crystal & symmetry & method & remark & energy of formation [eV/atom] \\
\hline
YBiSe & P4/nmm & PBEsol & - & -1.25 \\
LaP$_2$Pt$_2$Sr & P$\bar{3}$m1, trigonal & HSE06 & doubtful: it includes the strain energy of another functional's geometry & -1.42 \\
Al$_4$Fe$_5$W & P4/mmm, tetragonal & r2SCAN & doubtful: it relaxed to a cell whose proportions differ from the given one's by over 8% & -0.07 \\
Br$_2$CdCl$_2$Rb$_2$ & I4/mmm, tetragonal & HSE06 & - & -1.67 \\
Ti2Co2In & P4/mbm & r2SCAN+rVV10 & doubtful: it includes the strain energy of another functional's geometry & -0.27 \\
Mo$_3$S$_9$SeW$_2$ & Cm, monoclinic & r2SCAN & doubtful: it includes the strain energy of another functional's geometry & -0.93 \\
Ge$_2$NY$_4$ & I4/mmm, tetragonal & SevenNet-0 (machine-learned potential) & - & -1.08 \\
Ag3Cl5 & C2/m & TM & doubtful: it includes the strain energy of another functional's geometry & -0.45 \\